Calculated properties

Calculations on Li₂N₂Ti (space group No. 164) with GGA-PBE yield a calculated energy band gap of 0.88 eV.
With r²SCAN, we obtain for CaOS₂V (space group No. 2) a net magnetic moment μ of 0.00 Bohr magnetons per atom.
With r2SCAN+U, we obtain for Ac₂AlFeO₆ (space group No. 225) a shear modulus μ of 117.2 GPa and a Young's modulus of 292 GPa.
Calculations on Ba₂HfO₆Sn (space group No. 139) with HSE yield a calculated energy band gap of 5.49 eV.